Calculated properties

formula & symmetry & method & magnetic moment [μB/atom] \\
\hline
SrNi2In3 & P6/mmm & PBE & 0.0 \\